Calculated properties

copper magnesium cadmium oxide (CuMg14CdO16) (Pmmm) / r²SCAN+U / compression modulus 166 GPa